DFT results

| compound | system | functional | remark | result |
|---|---|---|---|---|
| an isolated pair of neutral Li and Ar atoms | lowest electronic state found, spin-unrestricted | scalar-relativistic r²SCAN | - | ⟨S²⟩(R = 0.05 Å) 3.75; ⟨S²⟩(R = 0.07 Å) 3.75; ⟨S²⟩(R = 0.1 Å) 3.75; ⟨S²⟩(R = 0.125 Å) 3.75; ⟨S²⟩(R = 0.15 Å) 0.75; ⟨S²⟩(R = 0.2 Å) 0.75 |
| gas-phase ion-pair formation e⁻ + Ga(MeCp)Me → Ga(MeCp)⁺ + CH3⁻ + e⁻ | - | ωB97M-V//ωB97X-D3(BJ) | not checked against measurements | thermodynamic threshold energy at 0 K 8.06 eV |